Calculated properties

HSE06 gives a Ge dangling bond (backed by two O and one Ge) with B in place of the Ge near the interface of GeO2 on Ge(001) (model 2) (within non-crystalline GeO2, 1.2 Å from interface no. 1) (remark: one site in one model; one charge is only metastable; a nearby site is lower; a lower state of another sort isn't counted; this method missed its lab check) a defect level (+2/+1) above EV of germanium of -0.34 eV, a defect level (+2/0) above EV of germanium of -0.77 eV and a defect level (+1/0) above EV of germanium of -1.19 eV. HISS gives H_i close to the Ge(001)–HfO2 boundary (3.9 Å into Ge, measured from interface 1, the upper (001) Ge face in contact with HfO2, 1 Ge bonds (q = +1), 1 Ge bonds (q = -1)) (remark: one site in one model; a metastable level in HSE06; its depth differs with its charge; the same calculation in HSE06 missed its lab check) a defect level (0/-1) above EV of germanium of 0.68 eV.